We ran PET-MAD-S 1.6 (machine-learned potential) on a neutral Pd-site vacancy (next to 4 Ga, 2 Mg and 6 Pd) in Ga2Pd5Mg (space group I4/mmm) (32-atom host supercell, chemical potentials taken from the elemental phases) and found that its formation energy is 1.34 eV.
When neutral C at an interstitial site in AlPd14Hf (space group P4/mmm) (32-atom host supercell, chemical potentials taken from the elemental phases) is calculated with MACE-MPA-0 (machine-learned potential), the formation energy is 0.33 eV.
We ran PBEsol on a neutral Cd-site vacancy (site 1 of 6) in HgCd6Se7 (space group R3m) (42-atom host supercell, chemical potentials taken from the elemental phases) and found that its formation energy is 3.11 eV.
When neutral N at an interstitial site in Pd3PtSr2Si4 (space group C222) (30-atom host supercell, chemical potentials taken from the elemental phases) is calculated with r2SCAN, the formation energy is -0.02 eV.
We ran PBEsol on a neutral As self-interstitial in Al8P7As (space group Amm2) (32-atom host supercell, chemical potentials taken from the elemental phases) (remark: doubtful) and found that its formation energy is 3.40 eV.
When neutral antisite Hf on the Ta sublattice (site 2 of 3) in Ta5HfC6 (space group P4/mmm) (48-atom host supercell, chemical potentials taken from the elemental phases) is calculated with BEEF-vdW (remark: doubtful: it includes the strain energy of another functional's geometry), the formation energy is -0.86 eV.
We ran r2SCAN+SOC on a neutral Ca vacancy (site 2 of 2) in Ca2BiSb (space group R3m) (32-atom cell, from the pure elements) (remark: doubtful: it includes the strain energy of another functional's geometry) and found that its formation energy is 2.73 eV.
We ran PBEsol+D3(BJ) on a neutral Al-site vacancy (site 2 of 6) in Al3PSb2 (space group P3m1) (36-atom host supercell, chemical potentials taken from the elemental phases) (remark: doubtful: it includes the strain energy of another functional's geometry) and found that its formation energy is 3.53 eV.
We ran r2SCAN on neutral H at an interstitial site in Pt2RuNb (space group P4/mmm) (32-atom host supercell, chemical potentials taken from the elemental phases) and found that its formation energy is 0.63 eV.
We ran r2SCAN on a neutral Ni vacancy (site 1 of 2) in La4Ni3Sb8 (space group Fmm2) (30-atom cell, from the pure elements) and found that its formation energy is 0.31 eV.
We ran SevenNet-0 (machine-learned potential) on a neutral Si-site vacancy (site 1 of 2) in SnGe11Si2 (space group Cm) (42-atom host supercell, chemical potentials taken from the elemental phases) (remark: doubtful) and found that its formation energy is 1.30 eV.
We ran r2SCAN+D3(BJ) on a neutral Ag-site vacancy (site 2 of 4) in Ag8MgSr3 (space group Cm) (36-atom host supercell, chemical potentials taken from the elemental phases) (remark: doubtful: it includes the strain energy of another functional's geometry) and found that its formation energy is 0.98 eV.
We ran HSE06 on a neutral Ge-site vacancy (site 6 of 6) in Ge6SSe3Te2 (space group P3m1) (36-atom host supercell, chemical potentials taken from the elemental phases) (remark: doubtful: it includes the strain energy of another functional's geometry) and found that its formation energy is 0.48 eV.
When a neutral Pt-site vacancy (site 2 of 3) in AlPt4La2Ge3 (space group P-4m2) (30-atom host supercell, chemical potentials taken from the elemental phases) is calculated with PBEsol, the formation energy is 1.43 eV.
We ran r2SCAN on a neutral Mo self-interstitial in MoTaS2Se2 (space group P3m1) (36-atom host supercell, chemical potentials taken from the elemental phases) (remark: doubtful: it includes the strain energy of another functional's geometry) and found that its formation energy is 2.87 eV.
We ran r2SCAN+rVV10 on a neutral Mo-site vacancy (site 3 of 3) in Mo3TaSe6Te2 (space group P1) (24-atom host supercell, chemical potentials taken from the elemental phases) and found that its formation energy is 4.21 eV.